DFT results

SSe3SnTi (space group Cm), free-standing 2D crystal, number of layers: 2 by rVV10 (remark: doubtful) => work function 5.89 eV
tetragonal silver indium selenide, Ir replacing In, 1 in every 10 substituted by PET-OMat-S (machine-learned potential) => substitution energy 2.91 eV
La8Pd5Pt (space group I-4), Li replacing Pd (site 1 of 2), 1 in every 10 substituted by PET-OMat-S (machine-learned potential) => substitution energy 2.20 eV
ordered In0.375Ga0.125Al0.5As (space group Cm) by r²SCAN => theoretical widest gap near the Fermi level 1.145 eV, theoretical gap between filled and empty levels 1.145 eV
Y3GeTe2 (space group Immm), (100) surface, 4.2 Å film by r²SCAN => mean distance to the nearest neighbour 2.854 Å, distance between the film's outermost nuclei 2.908 Å, shortest distance between two atoms 2.707 Å
(010) Ca2CuGe2 surface (space group C2/m), 8.6-Å-thick slab by LDA (remark: doubtful: it includes the strain energy of another functional's geometry) => surface energy 1.21 J/m2
Al2CoIr2MnTi2 (space group P-4m2), neutral antisite Co on the Mn sublattice, 32-site supercell by PBEsol => density of states within about 0.4 eV of the Fermi level 0.360 states/eV per atom, spin polarisation near the Fermi level 28.92 %, net spin moment of the cell 2.039 μB, largest spin moment on one atom 0.669 μB
(110) Co2FeNi surface (space group P4mm), 5.2-Å-thick slab by HSE06 => density of states within about 0.2 eV of the Fermi level 0.299 states/eV per atom, spin polarisation near the Fermi level -21.45 %, largest spin moment on one atom 3.379 μB
BaCuN (space group P-1), neutral vacancy on the N sublattice (site 2 of 2), 36-site supercell by PBEsol => theoretical gap between filled and empty levels 0.000 eV
(001) LiO3Ru surface (space group P21/m), 7.1-Å-thick slab by HSE06 (remark: doubtful) => work function 6.31 eV
Pd9TaY2 (space group P4/mmm), neutral B in an interstitial position, 24-site supercell by PBEsol => density of states within about 0.4 eV of the Fermi level 0.547 states/eV per atom
Al11LaRh (space group P-1), neutral vacancy on the Al sublattice (next to 8 Al and 2 Rh), 26-site supercell by LAK => density of states within about 0.4 eV of the Fermi level 0.365 states/eV per atom